Simulation summary

Task: estimate the r²SCAN result for Au(Cu) in Cu1 Pb3 Zr5 (P63/mcm, no. 193) (1 in 4).
Answer: density of states within about 0.4 eV of the Fermi level 0.722 states/eV per atom

Task: estimate the optB88-vdW result for Al4 Cu1 Ru1 (P4/mmm, no. 123).
Answer: density of states within about 0.4 eV of the Fermi level 0.381 states/eV per atom

Q: What does GGA-PBE give for Ni(Zr)^{×} in C15 ZrNi2 (24-atom cell)?
A: The density of states within about 0.4 eV of the Fermi level is 0.931 states/eV per atom.

Task: estimate the GGA-PBE result for Ca2VTaO6 (P4/mmm).
Answer: density of states within about 0.4 eV of the Fermi level 0.242 states/eV per atom, spin polarisation near the Fermi level 62.81 % and largest spin moment on one atom 1.611 μB

Task: estimate the GGA-PBE result for N(C) in C1 Ga2 O1 (P3m1, no. 156) (1 in 9).
Answer: density of states within about 0.4 eV of the Fermi level 0.068 states/eV per atom

Q: What does GGA-PBE give for Al2 Co1 Ni2 Ti1 (Amm2, no. 38)?
A: The density of states within about 0.4 eV of the Fermi level is 0.672 states/eV per atom.

Q: What does r²SCAN give for Bi(Sn) in Pt3 Sn1 (Cmmm, no. 65) (under -1.5% of biaxial strain in the (110) plane, 1 in 8)?
A: The density of states within about 0.4 eV of the Fermi level is 0.338 states/eV per atom.

Q: What does GGA-PBEsol give for Sn(Hf) in C1 Hf2 N1 (R-3m, no. 166) (25% Sn)?
A: The density of states within about 0.4 eV of the Fermi level is 0.064 states/eV per atom.

Q: What does GGA-PBE give for In(Au) in Au1 Ir1 Mo6 (Pm-3, no. 200) (1 in 4) (remark: doubtful: the average over energy may be far from the value at the Fermi level itself, and can even change the other way)?
A: The density of states within about 0.4 eV of the Fermi level is 1.006 states/eV per atom.

Q: What does PBE+D3(BJ) give for Si2CGe (Cm)?
A: The density of states within about 0.4 eV of the Fermi level is 0.120 states/eV per atom.

Q: What does r²SCAN give for C(i)^{×} in Ti2InC MAX phase (32-atom cell)?
A: The density of states within about 0.4 eV of the Fermi level is 0.410 states/eV per atom.

Q: What does PBE+D3(BJ) give for Bi(Te) (next to 3 V) in S2 Te2 V1 W1 (P3m1, no. 156) (1 in 8)?
A: The density of states within about 0.4 eV of the Fermi level is 0.369 states/eV per atom, the spin polarisation near the Fermi level is -18.98 %, the net spin moment of the cell is 3.793 μB and the largest spin moment on one atom is 0.926 μB.

Q: What does GGA-PBEsol give for silver subfluoride (Ag2F) (P-3m1, no. 164) (remark: doubtful)?
A: The density of states within about 0.4 eV of the Fermi level is 0.125 states/eV per atom.

Q: What does GGA-PBEsol give for Fe(Co) in Co1 Ni1 Pd2 (Pmm2, no. 25) (12.5% Fe)?
A: The density of states within about 0.4 eV of the Fermi level is 1.161 states/eV per atom, the spin polarisation near the Fermi level is -60.74 %, the net spin moment of the cell is 26.85 μB and the largest spin moment on one atom is 3.006 μB.

Task: estimate the GGA-PBEsol result for Ni8GeSi7 (Pm).
Answer: density of states within about 0.4 eV of the Fermi level 0.290 states/eV per atom

Q: What does GGA-PBEsol give for Se substituting for S in V5S4 (I4/m) (1 in 12)?
A: The density of states within about 0.4 eV of the Fermi level is 0.623 states/eV per atom.

Task: estimate the GGA-PBE result for C1 Fe8 N1 (Fm-3m, no. 225).
Answer: density of states within about 0.4 eV of the Fermi level 1.077 states/eV per atom, spin polarisation near the Fermi level -38.85 % and largest spin moment on one atom 2.990 μB

Q: What does r²SCAN give for V(Ag)^{×} in fcc Ag (27-atom cell) (remark: doubtful)?
A: The density of states within about 0.4 eV of the Fermi level is 0.320 states/eV per atom.

Q: What does GGA-PBEsol give for Pt(Ir) in A15 Mo3Ir (12.5% Pt)?
A: The density of states within about 0.4 eV of the Fermi level is 1.063 states/eV per atom.

Q: What does optB88-vdW give for O9 Ru1 Sr3 Ti2 (P-3m1, no. 164)?
A: The density of states within about 0.4 eV of the Fermi level is 0.219 states/eV per atom, the spin polarisation near the Fermi level is -48.47 % and the largest spin moment on one atom is 1.272 μB.

Q: What does GFN1-xTB (tight binding) give for Si4GeC2Sn (P3m1)?
A: The density of states within about 0.4 eV of the Fermi level is 0.206 states/eV per atom, the shear modulus (Hill average) is 39.17 GPa, the Young's modulus (Hill average) is 103.7 GPa, the elastic constant C11 is 145.5 GPa, the elastic constant C12 is 66.37 GPa and the elastic constant C13 is 68.11 GPa.

Task: estimate the GGA-PBEsol result for Co substituting for In in CuIn2O4 (I41/amd) (1 in 8).
Answer: density of states within about 0.4 eV of the Fermi level 0.544 states/eV per atom, spin polarisation near the Fermi level -65.50 %, net spin moment of the cell 4 μB and largest spin moment on one atom 0.634 μB

Q: What does r2SCAN+SOC give for C5 Mo2 Ta1 W2 (P3m1, no. 156)?
A: The density of states within about 0.4 eV of the Fermi level is 0.280 states/eV per atom.

Task: estimate the GGA-PBEsol result for Sn substituting for Sb in beta-tin-type InSb (I-4m2) (under -0.8% of biaxial strain in the (001) plane, 6.25% Sn) (remark: doubtful: the k-mesh, or the interpolation on it, may be too coarse).
Answer: density of states within about 0.4 eV of the Fermi level 0.431 states/eV per atom